First-principles data

Crystal & Space group & Method & Computed VBM–CBM gap [eV] \\
\hline
Co$_2$RuTa$_4$Se$_{12}$ & C2/m & r²SCAN+rVV10 & 0.00 \\
Rb$_2$CrAs$_2$ & Ibam & HSE06 & 0.00 \\